Cd1 O6 Sb2 (P321, trigonal)
functional: an optimally tuned hybrid (PBE-based)
tuned share of exact exchange at short range: 25.7 %
spread of the Wannier function that it's tuned on: 0.86 Å²

Cl6 In8 S5 Se1 (Cm, monoclinic)
functional: an optimally tuned hybrid (PBE-based)
tuned share of exact exchange at short range: 31.4 %
spread of the Wannier function that it's tuned on: 2.83 Å²

delafossite cuprous aluminate (R-3m, rhombohedral)
functional: an optimally tuned hybrid (PBE-based)
tuned share of exact exchange at short range: 26.0 %
spread of the Wannier function that it's tuned on: 0.91 Å²

Ge2 Hg1 Mg1 P4 (I-4, tetragonal)
functional: an optimally tuned hybrid (PBE-based)
tuned share of exact exchange at short range: 21.6 %
spread of the Wannier function that it's tuned on: 1.92 Å²

Ba1 Cu2 Ge1 S2 Se2 (P3_121, trigonal)
functional: an optimally tuned hybrid (PBE-based)
tuned share of exact exchange at short range: 33.3 %
spread of the Wannier function that it's tuned on: 2.61 Å²

Al2 As2 Ca3 Se2 (R-3m, rhombohedral)
functional: an optimally tuned hybrid (PBE-based)
tuned share of exact exchange at short range: 27.8 %
spread of the Wannier function that it's tuned on: 3.31 Å²

cubic double perovskite strontium aluminum niobate
functional: an optimally tuned hybrid (PBE-based)
tuned share of exact exchange at short range: 25.5 %
spread of the Wannier function that it's tuned on: 1.22 Å²

Ba1 La1 O6 Rh1 Ti1 (P2_1/m, monoclinic)
functional: an optimally tuned hybrid (PBE-based)
tuned share of exact exchange at short range: 15.5 %
spread of the Wannier function that it's tuned on: 1.15 Å²

zincblende aluminum antimonide
functional: an optimally tuned hybrid (PBE-based)
tuned share of exact exchange at short range: 26.8 %
spread of the Wannier function that it's tuned on: 3.82 Å²

Ge9 Mg7 O24 (P1, triclinic)
functional: an optimally tuned hybrid (PBE-based)
tuned share of exact exchange at short range: 31.6 %
spread of the Wannier function that it's tuned on: 6.18 Å²

B1 Li1 O5 Te1 (P2_1/c, monoclinic)
functional: an optimally tuned hybrid (PBE-based)
tuned share of exact exchange at short range: 30.0 %
spread of the Wannier function that it's tuned on: 0.82 Å²

In1 La1 Li2 Se4 (I-42m, tetragonal)
functional: an optimally tuned hybrid (PBE-based)
tuned share of exact exchange at short range: 33.1 %
spread of the Wannier function that it's tuned on: 2.37 Å²

Ca5Ag12CdTe12 (P-1)
functional: an optimally tuned hybrid (PBE-based)
tuned share of exact exchange at short range: 32.3 %
spread of the Wannier function that it's tuned on: 3.19 Å²

HgF2·H2O (P2_1, monoclinic)
functional: an optimally tuned hybrid (PBE-based)
tuned share of exact exchange at short range: 38.8 %
spread of the Wannier function that it's tuned on: 0.68 Å²

Ag4 As6 Hg1 O24 Pb1 Zn4 (C2, monoclinic)
functional: an optimally tuned hybrid (PBE-based)
tuned share of exact exchange at short range: 43.0 %
spread of the Wannier function that it's tuned on: 0.92 Å²

Li2SrGeS4 (I-42m)
functional: an optimally tuned hybrid (PBE-based)
tuned share of exact exchange at short range: 33.1 %
spread of the Wannier function that it's tuned on: 2.14 Å²

As1 Cd1 Li1 S3 Sr3 (R3m, rhombohedral)
functional: an optimally tuned hybrid (PBE-based)
tuned share of exact exchange at short range: 28.7 %
spread of the Wannier function that it's tuned on: 3.46 Å²

Ba1 Ca1 Li3 N4 P1 (P-1, triclinic)
functional: an optimally tuned hybrid (PBE-based)
tuned share of exact exchange at short range: 20.9 %
spread of the Wannier function that it's tuned on: 3.12 Å²

Al1 O4 Rb1 Ti1 (P-1, triclinic)
functional: an optimally tuned hybrid (PBE-based)
tuned share of exact exchange at short range: 26.4 %
spread of the Wannier function that it's tuned on: 1.23 Å²

B1 Li1 S4 Zn2 (Pmc2_1, orthorhombic)
functional: an optimally tuned hybrid (PBE-based)
tuned share of exact exchange at short range: 33.0 %
spread of the Wannier function that it's tuned on: 1.90 Å²

Bi1 Na2 Sb1 Se4 (P2/m, monoclinic)
functional: an optimally tuned hybrid (PBE-based)
tuned share of exact exchange at short range: 23.7 %
spread of the Wannier function that it's tuned on: 3.74 Å²

O6 Rb1 Ta1 Te1 (Imma, orthorhombic)
functional: an optimally tuned hybrid (PBE-based)
tuned share of exact exchange at short range: 24.4 %
spread of the Wannier function that it's tuned on: 1.24 Å²

Al1 In1 Sb2 (P-4m2, tetragonal)
functional: an optimally tuned hybrid (PBE-based)
tuned share of exact exchange at short range: 27.5 %
spread of the Wannier function that it's tuned on: 4.33 Å²

Ba5 Ca8 Si8 Sr3 (P4mm, tetragonal)
functional: an optimally tuned hybrid (PBE-based)
tuned share of exact exchange at short range: 14.4 %
spread of the Wannier function that it's tuned on: 5.70 Å²

LiSr3AlSb2Se2 (P2/m)
functional: an optimally tuned hybrid (PBE-based)
tuned share of exact exchange at short range: 30.2 %
spread of the Wannier function that it's tuned on: 3.94 Å²